Al2 Mg2 Se3 Te2 [P3̄m1], V_Se× (4-fold site), 36-atom cell | r²SCAN+D3(BJ) | maximum host-atom displacement Δr_max: 0.748 Å
Al2 As3 In3 Sb2 [Imm2] | DFT-HSE06 | formation enthalpy: -0.34 eV per atom
Ta1 Ti2 (101̄1) surface [P6/mmm], 4.5 Å film | DFT-HSE06 (remark: doubtful: it includes the strain energy of another functional's geometry) | specific surface energy: 2.28 J/m²
TiRuRhIn [F-43m] | DFT-PBEsol | volume: 15.1 Å³ per atom
face-centered cubic iridium, Re_Ir, 3.7% Re | DFT-r2SCAN | length of lattice vector a: 3.844 Å | average bond length at the dopant site (12 nearest neighbors): 2.688 Å | relative variation of the volume per atom: 0.021 %
enargite-type copper selenophosphate, Pb_Cu (site 1 of 2), 1 in 12 | PET-MAD-S 1.6+D3(BJ) (machine-learned potential) | substitution energy E_sub: 0.46 eV
Ag1 Mn1 S4 Ti1 [Imma], Pb_Ag, 1 in 4 | DFT (LDA) (remark: doubtful: it includes the strain energy of another functional's geometry) | substitution energy E_sub: 0.51 eV
Hf3ZrO8 [P-42m], neutral Zr-on-Hf antisite (site 1 of 2), 24-atom cell, from the pure elements | DFT-PBEsol | E_form: 0.07 eV
Al2 Cr1 Mn1, (110) film, about 10 Å thick, with Cd for the outermost Al | DFT-HSE06 | WF: 4.48 eV
Sc1 Zr8 (001) surface [I4/mmm], 6.6 Å film | DFT-r2SCAN | N(E) within ~0.2 eV of EF: 1.870 states/eV per atom
Ag1 Al3 Ta2 (101̄0) surface [P6₃/mmc], 13.4 Å film | DFT-HSE06 | calculated Eg: 0.00 eV
B2 Rh2 Sr1 (010) surface [Fddd], 9.3 Å film | DFT-r2SCAN | N(E) within ~0.2 eV of EF: 0.420 states/eV per atom